Simulation summary

MoWS6 (C2/m)
functional: r2SCAN
mean Mo–neighbor distance (6 nearest neighbors): 2.375 Å
mean W–neighbor distance (6 nearest neighbors): 2.364 Å

Mo2RhPt (Pmmm)
functional: r2SCAN
unit cell dimension a: 2.713 Å
b-axis length: 4.019 Å
cell length c: 5.436 Å
ρ: 13.73 g/cm^3
mean nearest-neighbour (NN) spacing: 2.664 Å

R-Nb2O5, -3% uniaxial strain along [001]
functional: PBEsol
remark: without LO-TO splitting
top zone-centre optical mode: 805 1/cm
observed: unstrained Nb2O5 (N, C2/m): highest zone-centre phonon 995 cm⁻¹ (298 K)

MnAl2Si (P63/mmc)
functional: SevenNet-l3i5 (machine-learned potential)
formation energy from the elements: -0.37 eV atom⁻¹

CdPtSn2O6 (Cmmm), +1.5% uniaxial strain along [001]
functional: r2SCAN
remark: without LO-TO splitting
top zone-centre optical mode: 724 1/cm

RuSn (P63/mmc)
functional: BEEF-vdW
calculated band gap E_g: 0.00 eV

InSbF6 (C2/m)
functional: HSE06
calculated band gap E_g: 4.31 eV

Sr2TaNO3 (Cmcm)
functional: r2SCAN+rVV10
remark: doubtful
m_e*: 0.31 m₀

Hf3MoSe5Te3 (P3m1)
functional: r2SCAN+rVV10
V/N: 25.8 Å^3/atom

ScAlTa2O8 (P2/m)
functional: PBEsol
transverse sound velocity v_t of the polycrystalline aggregate: 3.914 km/s
Debye temperature derived from elastic moduli: 582.9 K

Ta2WMoN4 (P3m1)
functional: WC
remark: doubtful: it includes the strain energy of another functional's geometry
formation energy from the elements: -1.05 eV atom⁻¹

Ba2SrZn2 (P-3m1)
functional: PBEsol
lowest ω_opt(Γ) (< 0 if imaginary): 56.45 1/cm
phonon-limited in-plane resistivity ρ_ab at 300 K: 130.4 μΩ-cm
ρ_c (phonon-limited, 300 K): 107.5 μΩ-cm
electron-phonon coupling parameter: 1.222
electronic mean free path ℓ at 300 K: 1.690 nm

Ba2SH2 (P-3m1)
functional: PBEsol
lowest ω_opt(Γ) (< 0 if imaginary): 71.90 1/cm
⟨ε_∞⟩: 4.392
polarization-averaged long-wavelength refractive index: 2.096
optical anisotropy Δn (n_e − n_o): 0.014

SrHfPd2 (P4/mmm)
functional: LDA
remark: without LO-TO splitting
top zone-centre optical mode: 166 1/cm

4H-SnSe2
functional: r2SCAN+rVV10
remark: without LO-TO splitting
top zone-centre optical mode: 258 1/cm

Cd5SnS4Se2 (P-3m1)
functional: PBEsol
lowest ω_opt(Γ) (< 0 if imaginary): 38.25 1/cm

L12 FePt3, +0.8% biaxial strain in the (001) plane
functional: PBEsol
remark: not the ground state
magnetic moment: 1.07 μB/atom
observed: unstrained FePt3 (disordered fcc, Fm-3m): saturation moment per atom 1 μB (disordered by cold working, low temperature)

Mn6Bi3SeS2 (C2/m)
functional: optB88-vdW
average DOS within approximately ±0.4 eV of the Fermi level: 0.610 states/eV per atom
spin polarisation of the electronic states near the Fermi level: -36.49 %
max. atomic spin moment m_s: 3.927 μB

Fe3Ag3O4 (R-3m)
functional: PBEsol
remark: not the ground state
second-order elastic constant C44: -2.12 GPa
max. atomic spin moment m_s: 2.958 μB

zinc-blende BeS (F-43m), at 4.5 GPa
functional: HSE06
calculated band gap E_g: 4.07 eV
observed: BeS (F-43m) at ambient pressure: band gap 5.5 eV

LiSi2P3 (Imm2), +2.25% shear strain between [001] and [100]
functional: PBEsol
total energy per atom referenced to zero strain: 0.959 meV per atom
τ: 0.788 GPa

Pd3AgAuSn (Pm)
functional: HSE06
calculated band gap E_g: 0.00 eV

WC-type MoN, +1.5% shear strain between [1-100] and [11-20]
functional: r2SCAN
lowest ω_opt(Γ) (< 0 if imaginary): 497.2 1/cm

Cd5Se3Te2 (R3m), -1.5% uniaxial strain along [0001]
functional: HSE06
V/N: 31.3 Å^3/atom

LaTeF (R-3m)
functional: PET-MAD-S 1.6 (machine-learned potential)
formation energy from the elements: -2.98 eV atom⁻¹

Cs2Rb6Te3Se (Fmm2)
functional: N12
bulk modulus B: 11 GPa

MgZn2O3 (I4/mmm)
functional: r2SCAN
unit cell dimension a: 3.008 Å
cell length c: 12.74 Å
ρ: 5.847 g/cm^3
mean nearest-neighbour (NN) spacing: 2.116 Å
shortest O–neighbor distance in the first coordination shell: 2.105 Å
longest O bond length in the first coordination shell: 2.137 Å

Mo3Al2GaSb3 (Fmm2)
functional: PBEsol
bulk modulus B: 156 GPa

Ge5SSeTe3 (Cm), +1% biaxial strain in the (001) plane
functional: HSE06
unit cell dimension a: 7.675 Å
b-axis length: 4.100 Å
cell length c: 16.46 Å
ρ: 5.525 g/cm^3
mean nearest-neighbour (NN) spacing: 2.647 Å
shortest Te–neighbor distance in the first coordination shell: 2.787 Å

MoSnSSe3 (P3m1), at 1.5 GPa
functional: TM
average DOS within approximately ±0.2 eV of the Fermi level: 0.278 states/eV per atom

Y2ScInN4 (Pmmm)
functional: PBEsol
m_h* (harmonic average over directions): 0.417 m₀
Hill shear modulus: 119.4 GPa
Young's modulus (Voigt–Reuss–Hill average): 292.5 GPa
VRH Poisson's ratio: 0.224
polycrystalline longitudinal sound velocity: 7.360 km/s

TlHI2 (C2/c)
functional: rVV10
V/N: 37.0 Å^3/atom